First-principles data

- BaIn2As2 (P2/m): r²SCAN and r²SCAN+rVV10 electronic permittivity 12.0, ionic permittivity 7.09, refractive index 3.47, birefringence 0.159, reflectance below the gap 0.305, electronic polarisability 27.7 Å³ per formula unit
- ZnCoAl4O8 (F-43m): r²SCAN+U highest phonon frequency 814 cm-1, highest longitudinal phonon frequency at gamma 811 cm-1, mean phonon frequency 452 cm-1, Debye temperature of the mean phonon frequency 867 K, widest phonon gap 0 cm-1, zero point energy 84.0 meV/atom
- Na2HPO3 (P21/c): r²SCAN rms displacement along one axis at 298 K (Na) 0.128 Å, rms displacement along one axis at 298 K (H) 0.170 Å, rms displacement along one axis at 298 K (P) 0.096 Å, rms displacement along one axis at 298 K (O) 0.123 Å
- ZnBeSe2 (Pmn21): r²SCAN (remark: signs depend on the cell's orientation) second-harmonic coefficient (d32) 11.2 pm/V, second-harmonic coefficient (d31) -10.1 pm/V, second-harmonic coefficient (d33) 0.08 pm/V
- CuS2F (C2221), at 300 K: r²SCAN+rVV10 median free path (heat carriers) 6.6 nm, median speed (heat carriers) 2.3 km/s, median lifetime (heat carriers) 2.7 ps
- CrBAsO (Pmc21): r²SCAN nearest neighbours (B–O) 1.53 Å, nearest neighbours (B–As) 2.12 Å, nearest neighbours (Cr–O) 2.14 Å
- K2H7P3O9 (P-1), negative charge carriers (e⁻): r²SCAN with spin–orbit coupling Seebeck coefficient at 600 K (doping 1e+18 per cm³) -719 μV/K, Seebeck coefficient at 600 K (doping 1e+19 per cm³) -521 μV/K, Seebeck coefficient at 600 K (doping 1e+20 per cm³) -322 μV/K, Seebeck coefficient at 600 K (doping 1e+21 per cm³) -116 μV/K
- pyrochlore Mn2In2O7: r²SCAN+U and HSE06 electronic permittivity 6.44, ionic permittivity 13.8, refractive index 2.54, birefringence 0.000, reflectance below the gap 0.189, electronic polarisability 17.7 Å³ per formula unit